Calculated properties

According to transition-state theory on ωB97M-V//r2SCAN+rVV10, tetrakis(dimethylamido)hafnium adsorbed on a full inhibitor layer of dichlorodimethylsilane (bound by SiMe2Cl2 + H* → SiC2H6Cl* + HCl; 3.3 per nm²), less one molecule per cell, on amorphous HfO2 with 6.7 OH per nm² (1.19 nm² cell) (remark: not checked against measurements; one patch of a glass that a learned potential made; with estimated vibrations) has an Arrhenius E$_a$ for molecular desorption at 250 °C of 0.77 eV, a log10 of the first-order rate constant for molecular desorption in s⁻¹ at 150 °C of 9.9, a log10 of the first-order rate constant for molecular desorption in s⁻¹ at 250 °C of 11.7 and a log10 of the first-order rate constant for molecular desorption in s⁻¹ at 350 °C of 12.9.